Simulation summary

tetragonal NiCo2Te4 [I41/amd, #141], neutral nickel antisite on the cobalt site (NiCo), 28-atom cell
functional: AM05
density of states N(E) averaged over approximately E_F ± 0.4 eV: 0.531 states/eV per atom